Computed values

RPBE ΔSCF on r2SCAN+rVV10 geometries gives a surface Pt atom (bonded to 9 Pt, and to C of the adsorbate; 0.2 Å above the adsorbate-free surface's top heavy atom) beside the adsorbed product of the step AlMe2(OiPr) → AlMe(OiPr)* + Me* on adsorbate-free Pt(111) (coverage 0.94 per nm²) (remark: its lab check passed, but had no case like this; the program warned about the relaxation's electronic state; the product may have lower forms) a core-level Pt 4f7/2 binding energy (from the Fermi level, calibrated to one measured line) of 71.42 eV and a core-level Pt 4f7/2 binding-energy shift (relative to the substrate's own line) of 0.35 eV.